DFT results

Formula & Symmetry & System & Functional & Bond length B-H (at the defect) [Å] \\
\hline
wurtzite aluminum nitride & P63mc, No. 186 & B–H defect pair (B_Al–H_i), Cs-symmetric defect, net charge -1 & HSE06 at r2SCAN's lattice & 1.218 \\